First-principles data

At the r2SCAN+rVV10 level, Ge4Se3S (P-1) shows a density of 5.04 g/cm³, an energy above competing phases of 31 meV/atom and a cohesive energy of 3.65 eV/atom.
At the DFT (r2SCAN) level, Pr2Mo4O15 (P-1, #2) shows a density of 4.59 g/cm³ and an energy above competing phases of 10 meV/atom.
According to r2SCAN+rVV10, SrZnSnSe4 (I222) has a density of 5.06 g/cm³ and a cohesive energy of 3.63 eV/atom. Experiment gives SrZnSnSe4 (orthorhombic) a density of 5.009 g/cm³ (X-ray density).
According to DFT (r2SCAN), La4Ni3Pb4 (R3) has a density of 8.89 g/cm³, an energy above competing phases of 205 meV/atom, a cohesive energy of 4.11 eV/atom and a states at Fermi level of 0.70 per eV per atom.